First-principles data

At the HISS level, Ti4NiPt3Ge4 (P-43m, cubic) shows a bulk modulus of 181 GPa.

According to PET-OMat-S (machine-learned potential), Y3LuCu4C4 (I-42m, tetragonal) has a bulk modulus of 119 GPa.